Calculations on a complex of substitutional carbon and substitutional sulfur in diamond cubic Si (charge +1, spin 1/2, about C3v symmetry, nucleus: Si with 4 Si at 2.35 to 2.37 Å, 3.37 Å from the atom with the most spin, mean of 3 alike) with DD-PBE0 on HSE06 geometries (remark: sensitive to the k-mesh; rough, as it's sensitive to the k-mesh; the isotropic part lacks core polarization) yield a Fermi-contact hyperfine coupling a for silicon-29 of -27.0 MHz and a ²⁹Si anisotropic hyperfine parameter b (with A∥ = a + 2b) of -6.10 MHz.